First-principles data

DFT (LDA) run on orthorhombic AlB2GaN4 in Amm2, neutral vacant nitrogen site (next to 2 Al and 2 B), 32-atom cell finished: total spin magnetic moment of the cell = 0.992 Bohr magnetons, largest atomic spin magnetic moment = 0.059 Bohr magnetons
revPBE run on B1 BaTe, substitutional bismuth on the tellurium site, 1 in 16 finished: total spin magnetic moment of the cell = 1 Bohr magnetons, largest atomic spin magnetic moment = 0.546 Bohr magnetons